GGA-PBEsol predicts that V2SnC MAX phase (P63/mmc) has a net magnetization of 0.0 μ_B/atom. GGA-PBEsol predicts that NaLi2BiO4 (Cmmm) has a net magnetization of 0.0 μ_B/atom.